* PrCuSb2 in P4/nmm: PBEsol mean atomic volume 22.7 Å3/atom